First-principles data

Formula, Space group, Theory, "Optical dielectric constant (real part, 633 nm)", Imaginary part of the dielectric function at 633 nm
Pd6Zn2Si, "P-62m, hexagonal", DFT (r2SCAN), -9.6, 15